Simulation summary

Meep, on r²SCAN run on MnPd4 [I4/m] finished: wire-grid polarisation extinction ratio for 248 nm light = 20.5 dB, wire-grid polarizer transmittance at 248 nm = 45 %
Meep, on r²SCAN with the gap of HSE06 run on triclinic copper tungstate finished: wire-grid polarisation extinction ratio for 248 nm light = 6.2 dB, wire-grid polarizer transmittance at 248 nm = 80 %
Meep, on r²SCAN+U with the gap of HSE06 run on Cu2GaO2(BO3) [P21/c] finished: wire-grid polarisation extinction ratio for 248 nm light = 7.0 dB, wire-grid polarizer transmittance at 248 nm = 75 %